With r2SCAN+rVV10, we obtain for a surface Ge atom (bonded to 3 Ge, and to C of the adsorbate; 1.5 Å below the adsorbate-free surface's top heavy atom) beside reacted ZnEt2 (split into C2H6OZn (with OH from the slab, on O) and C2H5 (on Ge)) on Ge(100)-2×1 surface saturated with H–Ge–Ge–OH dimers, all oriented the same way within a row (coverage 0.78 per nm²) (remark: other products may be lower) a shortest Ge–Ge bond length of 2.45 angstrom, a Ge-Ge bond length (max) of 2.50 angstrom and a Ge–C bond length to the adsorbate of 1.98 angstrom.